First-principles data

According to PBEsol ΔSCF on r²SCAN+rVV10 geometries, an O atom (bonded to 3 Al of the surface) of reacted Mo(CO)6 (split into C6MoO5 (on Al) and O (on Al)) on bare Al(111) (coverage 0.91 per nm²) (remark: its lab check passed, but had no case like this; other products may be lower) has an O 1s BE (vs. E_F, one-point calibration to experiment) of 531.02 eV.
At the HSE06 ΔSCF on r²SCAN+rVV10 geometries level, an O atom (in OH; bonded to H, and to Si of the surface) of reacted H2O2 (split into 2 × OH (on Si)) on Si₀.₅Ge₀.₅(100)-(2×1) with the dangling bond of every dimer atom saturated by one Cl (coverage 0.82 per nm²) (remark: one random arrangement of the alloy; other products may be lower) shows an E_B(O 1s) (adsorbate-free surface E_vac = 0, calibrated to one experimental line) of 537.86 eV.
At the HSE06 ΔSCF on r²SCAN+rVV10 geometries level, an O atom (in Cl2HHfO; bonded to H and Hf, and to Hf of the surface) of the adsorbed product of the step O-HfCl3* + H2O → O-HfCl2(OH)* + HCl (earlier: HfCl4 binds at O-H and loses Cl as HCl) on hydroxylated m-HfO₂(001) at a bridging OH coverage of 7.6 nm⁻² (coverage 0.95 per nm²) (remark: its lab check passed, but had no case like this; the product may have lower forms) shows an E_B(O 1s) (adsorbate-free surface E_vac = 0, calibrated to one experimental line) of 537.25 eV and an oxygen 1s core-electron binding energy shift (ΔCEBE) from the same level in the substrate of 1.93 eV.
According to r²SCAN ΔSCF on r²SCAN+rVV10 geometries, a surface O atom (bonded to H and Si, and to Y of the adsorbate; donating an H bond to O; 0.1 Å below the adsorbate-free surface's top heavy atom) beside the adsorbed product of the step O-Y(C5H5)2* + O3 → O-Y(C5H5)(C5H5O3)* (earlier: YCp3 binds at O-H and loses Cp as CpH) on α-cristobalite SiO2(101) with 4.9 single silanols per nm² (coverage 0.61 per nm²) (remark: its lab check passed, but had no case like this; the product may have lower forms) has an E_B(O 1s) (adsorbate-free surface E_vac = 0, calibrated to one experimental line) of 539.18 eV, an oxygen 1s core-electron binding energy shift (ΔCEBE) from the same level in the substrate of 1.21 eV, an initial-state contribution to the O 1s core-level shift relative to the substrate peak of 1.11 eV and a final-state relaxation term in BE(O 1s) − BE(substrate O 1s) of 0.10 eV.
According to PBEsol ΔSCF on r²SCAN+rVV10 geometries, a surface O atom (bonded to 3 Cu, and to Si of the adsorbate; level with the adsorbate-free surface's top heavy atom) beside reacted SiH2Cl2 (split into ClH2Si (on Cu and O) and Cl (on Cu)) on Cu₂O(111) (clean surface) (coverage 0.81 per nm²) (remark: its lab check passed, but had no case like this; another termination may be more stable; the surface is metastable, as it has a lower form; includes a rearrangement of the slab; other products may be lower) has an E_B(O 1s) (adsorbate-free surface E_vac = 0, calibrated to one experimental line) of 537.34 eV and an oxygen 1s core-electron binding energy shift (ΔCEBE) from the same level in the substrate of 1.33 eV.
According to HSE06 ΔSCF on r²SCAN+rVV10 geometries, an O atom (in a molecule with no bond to the surface; bonded to C; one of 3 alike) of intact adsorbed tricarbonyl(1,3-cyclohexadiene)ruthenium on a-Al₂O₃ (7.2 OH/nm²) (coverage 0.90 per nm²) (remark: its lab check passed, but had no case like this; one small patch, and a learned potential made the glass; the surface is metastable, as it has a lower form) has an E_B(O 1s) (adsorbate-free surface E_vac = 0, calibrated to one experimental line) of 538.99 eV and an oxygen 1s core-electron binding energy shift (ΔCEBE) from the same level in the substrate of 2.99 eV.
At the HSE06 ΔSCF on r²SCAN+rVV10 geometries level, a surface O atom (bonded to 2 In, and to Si of the adsorbate; 0.2 Å above the adsorbate-free surface's top heavy atom) beside reacted SiCl4 (split into Cl3Si (on O) and Cl (on In)) on bare bixbyite In2O3(111) (coverage 0.56 per nm²) (remark: its lab check passed, but had no case like this; other products may be lower) shows an E_B(O 1s) (adsorbate-free surface E_vac = 0, calibrated to one experimental line) of 536.79 eV and an oxygen 1s core-electron binding energy shift (ΔCEBE) from the same level in the substrate of 1.88 eV.
At the r²SCAN ΔSCF on r²SCAN+rVV10 geometries level, a surface O atom (bonded to 2 Ru, and to Si of the adsorbate; 0.6 Å above the adsorbate-free surface's top heavy atom) beside reacted SiH2(NEt2)2 (split into C8H20N2Si (on O and Ru) and 2 × H (on Ru)) on Ru(0001), with a quarter layer of O in hcp hollows (2×2) (coverage 0.57 per nm²) (remark: its lab check passed, but had no case like this; other products may be lower) shows an O 1s BE (vs. E_F, one-point calibration to experiment) of 529.76 eV.
According to PBEsol ΔSCF on r²SCAN+rVV10 geometries, a surface O atom (bonded to Si, and to Si of the adsorbate; level with the adsorbate-free surface's top heavy atom; one of 2 alike) beside the adsorbed product of the step O-H* + O-Si(SiCl3)Cl2* → (O)2Si(SiCl3)Cl* + HCl (earlier: Si2Cl6 binds at O-H and loses Cl as HCl; SiCl3 = trichlorosilyl) on dimerized Si(100) (2×1) fully covered by OH/H pairs, one per dimer, with the OH groups in line along one side of the row (coverage 0.85 per nm²) (remark: its lab check passed, but had no case like this; the surface is metastable, as it has a lower form; the product may have lower forms) has an E_B(O 1s) (adsorbate-free surface E_vac = 0, calibrated to one experimental line) of 536.15 eV.
At the HSE06 ΔSCF on r²SCAN+rVV10 geometries level, a surface O atom (bonded to 3 Zn; 2.7 Å below the adsorbate-free surface's top heavy atom) beside intact adsorbed acetylacetone (enol) on wurtzite ZnO(10-10) fluorinated to 11.9 F/nm² (coverage 0.75 per nm²) (remark: its lab check passed, but had no case like this; the surface is metastable, as it has a lower form; at best metastable, as a reacted form is lower; a bond of the surface opens) shows an E_B(O 1s) (adsorbate-free surface E_vac = 0, calibrated to one experimental line) of 536.59 eV and an oxygen 1s core-electron binding energy shift (ΔCEBE) from the same level in the substrate of -0.66 eV.
At the PBEsol ΔSCF on r²SCAN+rVV10 geometries level, a surface O atom (bonded to H, and to Si of the adsorbate; accepting an H bond from N, donating an H bond to O; 0.9 Å above the adsorbate-free surface's top heavy atom) beside reacted SiMe3Cl (split into C3H10OSi (with OH from the slab, with no bond to the surface) and Cl (on Ga)) on GaN(10-10) slab with each top Ga terminated by a single OH and each top N by a single H (coverage 1.01 per nm²) (remark: its lab check passed, but had no case like this; other products may be lower) shows an E_B(O 1s) (adsorbate-free surface E_vac = 0, calibrated to one experimental line) of 536.12 eV.
According to r²SCAN ΔSCF on r²SCAN+rVV10 geometries, an O atom (in C5O5W; bonded to C; O-C 1.17 Å; one of 2 alike) of the adsorbed product of the step W(CO)6 → W(CO)5* + CO* on pristine iridium (111) substrate (coverage 0.98 per nm²) (remark: its lab check passed, but had no case like this; the product may have lower forms) has an O 1s BE (vs. E_F, one-point calibration to experiment) of 530.83 eV.
At the HSE06 ΔSCF on r²SCAN+rVV10 geometries level, a surface O atom (bonded to 2 H and Ga; donating 2 H bonds to O; 0.1 Å below the adsorbate-free surface's top heavy atom) beside reacted MoF6 (split into F5MoO (with O from the slab, on Ga) and F (on Ga)) on hydroxyl-terminated beta-Ga₂O₃ (010) surface carrying 5.8 OH/nm² at terminal sites and 5.8 OH/nm² at bridging sites (coverage 0.73 per nm²) (remark: its lab check passed, but had no case like this; other products may be lower) shows an E_B(O 1s) (adsorbate-free surface E_vac = 0, calibrated to one experimental line) of 538.05 eV and an oxygen 1s core-electron binding energy shift (ΔCEBE) from the same level in the substrate of 2.30 eV.
According to HSE06 ΔSCF on r²SCAN+rVV10 geometries, an O atom (in C2F3O2; bonded to C, and to Sn of the surface) of the adsorbed product of the step OH* + CF3COOH → O2CCF3* + H2O on hydroxylated rutile SnO2(110), with 4.7 terminal OH and 4.7 bridging OH per nm² (coverage 0.78 per nm²) (remark: its lab check passed, but had no case like this; the product may have lower forms) has an E_B(O 1s) (adsorbate-free surface E_vac = 0, calibrated to one experimental line) of 537.58 eV and an oxygen 1s core-electron binding energy shift (ΔCEBE) from the same level in the substrate of 1.55 eV.
At the HSE06 ΔSCF on r²SCAN+rVV10 geometries level, a surface O atom (bonded to Zr, and to Si of the adsorbate; accepting an H bond from O; 0.3 Å below the adsorbate-free surface's top heavy atom) beside the adsorbed product of the step O-H* + SiH3(NiPr2) → O-SiH3* + HNiPr2 on hydroxylated monoclinic ZrO₂(-111) slab carrying 2.3 terminal OH groups, 2.3 bridging OH groups and 2.3 H₂O molecules per square nanometer of surface (coverage 0.75 per nm²) (remark: its lab check passed, but had no case like this; the product may have lower forms) shows an E_B(O 1s) (adsorbate-free surface E_vac = 0, calibrated to one experimental line) of 535.49 eV and an oxygen 1s core-electron binding energy shift (ΔCEBE) from the same level in the substrate of 0.99 eV.
According to RPBE ΔSCF on r²SCAN+rVV10 geometries, an O atom (in C12H9Co2O6; bonded to C; O-C 1.14 Å; one of 2 alike) of reacted dicobalt hexacarbonyl tert-butylacetylene (split into C12H9Co2O6 (on Pt) and H (on Pt)) on pristine platinum (111) substrate (coverage 0.94 per nm²) (remark: its lab check passed, but had no case like this; other products may be lower; a charge-transfer final state, so the main line may lie higher) has an O 1s BE (vs. E_F, one-point calibration to experiment) of 532.43 eV.
At the r²SCAN ΔSCF on r²SCAN+rVV10 geometries level, a surface O atom (bonded to H and Al, and to Al of the adsorbate; level with the adsorbate-free surface's top heavy atom; one of 3 alike) beside intact adsorbed AlCl3 on AlN(0001), with OH on three in four of the top Al atoms and H2O on the rest (coverage 1.00 per nm²) (remark: its lab check passed, but had no case like this; the slab has an unscreened polarization field; the surface is metastable, as it has a lower form; the slab's own field lowers the top's lines by roughly 0.55 eV against the substrate's; a bond of the surface opens) shows an E_B(O 1s) (adsorbate-free surface E_vac = 0, calibrated to one experimental line) of 536.94 eV.
According to HSE06 ΔSCF on r²SCAN+rVV10 geometries, a surface O atom (bonded to 2 Ta, and to Ti of the adsorbate; 2.9 Å below the adsorbate-free surface's top heavy atom) beside the adsorbed product of the step O-Ti(NMe2)3* + H2O → O-Ti(NMe2)2(OH)* + HNMe2 (earlier: Ti(NMe2)4 binds at O-H and loses NMe2 as HNMe2) on amorphous Ta2O5 with 4.7 OH per nm² (coverage 0.79 per nm²) (remark: its lab check passed, but had no case like this; one small patch, and a learned potential made the glass; the surface is metastable, as it has a lower form; the product may have lower forms) has an E_B(O 1s) (adsorbate-free surface E_vac = 0, calibrated to one experimental line) of 535.22 eV and an oxygen 1s core-electron binding energy shift (ΔCEBE) from the same level in the substrate of -0.10 eV.
At the r²SCAN ΔSCF on r²SCAN+rVV10 geometries level, an O atom (bonded to C, and to La of the surface; accepting an H bond from O) of intact adsorbed acetylacetone (enol) on hydroxylated (0001) surface of hexagonal La₂O₃ with 10.0 OH groups per nm² (coverage 0.83 per nm²) (remark: its lab check passed, but had no case like this; one of several forms of this termination; the surface is metastable, as it has a lower form; at best metastable, as a reacted form is lower; a bond of the surface opens; a little less sure, as it converged slowly) shows an E_B(O 1s) (adsorbate-free surface E_vac = 0, calibrated to one experimental line) of 534.45 eV.
According to LAK ΔSCF on r²SCAN geometries, an O atom (bonded to 1 Ti at 1.92 Å and 2 Zr at 2.00 to 2.06 Å; 2.5 Å from the defect's centre; 1.9 Å into the orthorhombic Hf0.5Zr0.5O2 from the electrode's outer plane that the polarization points away from) at interstitial N (1.4 Å outside the electrode's outer plane that the polarization points away from) in a stack of o-Hf₀.₅Zr₀.₅O₂ layer with TiN(111) contacts on both sides and a surplus of 5.6 O atoms per nm² (remark: atoms' shifts narrowly missed their lab check; one small model of the interface; the oxide has a head-to-head domain wall; includes a wider rearrangement of the stack; atoms move off their sites; the oxide's binding energies are probably too high) has a Fermi-level-referenced O 1s binding energy (calibrated with one measured line) of 530.03 eV.
At the r²SCAN ΔSCF level, an O atom (bonded to 3 Hf at 2.06 to 2.08 Å; 2.5 Å from the defect's centre; 3.5 Å into the monoclinic HfO2(010) from the electrode's outer plane) at an O vacancy (4.0 Å into the monoclinic HfO2(010) from the electrode's outer plane) in a stack of monoclinic HfO₂(010) sandwiched between Mo(110) electrodes (remark: atoms' shifts narrowly missed their lab check; one small model of the interface; the oxide's binding energies are probably too high) shows a Fermi-level-referenced O 1s binding energy (calibrated with one measured line) of 530.92 eV.
At the PBEsol ΔSCF on r²SCAN geometries level, an O atom (bonded to 1 Pt at 2.05 Å and 2 Zr at 2.07 to 2.14 Å; 2.1 Å into the amorphous ZrO2 from the electrode's outer plane) in a stack of amorphous ZrO₂ sandwiched between two Pt(111) electrodes (remark: atoms' shifts narrowly missed their lab check; one small model of the interface; the oxide's binding energies are probably too high) shows a Fermi-level-referenced O 1s binding energy (calibrated with one measured line) of 529.45 eV.
At the PBEsol ΔSCF on r²SCAN+rVV10 geometries level, an O atom (bonded to C; O-C 1.14 Å; one of 5 alike) of intact adsorbed dicobalt hexacarbonyl tert-butylacetylene on bare Ge(100) in the p(2×2) buckled-dimer reconstruction (coverage 0.78 per nm²) (remark: its lab check passed, but had no case like this; partly dissociated, with a bond stretched by over 18%; less sure, as electrons probably drifted into a level that the hole pulls down) shows an E_B(O 1s) (adsorbate-free surface E_vac = 0, calibrated to one experimental line) of 538.20 eV.
At the RPBE ΔSCF on r²SCAN+rVV10 geometries level, an O atom (bonded to 3 Ta of the surface) of adsorbed atomic O on bare Ta(110) (coverage 0.81 per nm²) shows an O 1s BE (vs. E_F, one-point calibration to experiment) of 530.63 eV.